Computed values

silicon-I, Au–S defect pair (AuSi–SSi), charge +1, spin 1, about C3v symmetry, nucleus: Si with 4 Si at 2.34 to 2.36 Å, 3.85 Å from the atom with the most spin, mean of 6 alike / HSE06 (remark: the ground state is unsure; the isotropic part lacks core polarization) / ²⁹Si isotropic hyperfine coupling constant: -7.96 MHz / silicon-29 dipolar hyperfine coupling constant (A∥ − A<sub>iso</sub>)/2: -2.18 MHz
4H-SiC in P63mc, Mg on Si's site next to Si on C's site, 4H polytype, charge +1, spin 1/2, on the hexagonal site of Si and the quasi-cubic site of C, about Cs symmetry, nucleus: Si with 3 C at 1.86 to 1.89 Å and 1 Si at 2.47 Å, 2.47 Å from the atom with the most spin, mean of 2 alike / DD-PBE0 on HSE06 geometries (remark: this charge is never the stable one; the isotropic part lacks core polarization) / ²⁹Si isotropic hyperfine coupling constant: -100 MHz / silicon-29 dipolar hyperfine coupling constant (A∥ − A<sub>iso</sub>)/2: -22.5 MHz
beta-silicon nitride in No. 176, C–Si defect pair (CN–SiN), charge -1, spin 1/2, on the N site with 3 Si at a mean 1.73 Å and the N site with 3 Si at a mean 1.73 Å, about C1 symmetry, nucleus: Si with 4 N at 1.69 to 1.74 Å, 3.05 Å from the atom with the most spin / DD-PBE0 on HSE06 geometries (remark: this charge is never the stable one; the isotropic part lacks core polarization) / ²⁹Si isotropic hyperfine coupling constant: -50.4 MHz / silicon-29 dipolar hyperfine coupling constant (A∥ − A<sub>iso</sub>)/2: -2.29 MHz